DFT results

[r2SCAN+rVV10] GeH3AsO6 (P63): volumetric mass density = 4.22 g/cc, energy relative to competing phases = 32 meV per atom, E_coh = 4.18 eV atom⁻¹
[r²SCAN] KNaO (P-1): volumetric mass density = 2.36 g/cc, E_coh = 2.81 eV atom⁻¹